Computed values

Task: estimate the r²SCAN result for Mg$_2$Cd$_2$Hg$_2$TeS$_5$ (C2, monoclinic) (+3% [010] uniaxial strain).
Answer: E$_{strain}$ 1.811 meV per atom and stress along the uniaxial loading direction (positive for tension) 0.779 GPa

Task: estimate the rev-vdW-DF2 result for alpha-PbO2-type tin dioxide (Pbcn, orthorhombic) (+5.4% [010]/[100] shear strain).
Answer: E$_{strain}$ 11.37 meV per atom and stress in shear 5.357 GPa